formula; case; theory; remark; absolute difference in E_vac between the top and bottom surfaces [eV]
freestanding anatase (I41/amd) TiO2 (001) slab with 6 cation layers; 2×2 cell, with 3 NH3 taken up on each face per 57 Å² cell; PBEsol on r2SCAN+rVV10 geometries; "not checked against measurements; sensitive to the arrangement of H"; 0.53
substrate-free ZrO2 film 6 cation layers thick, cut parallel to the (010) plane of the monoclinic P21/c crystal; with 2 HCl taken up on each face per 27 Å² cell; PBEsol on r2SCAN+rVV10 geometries; "not checked against measurements; sensitive to the arrangement of H"; 0.00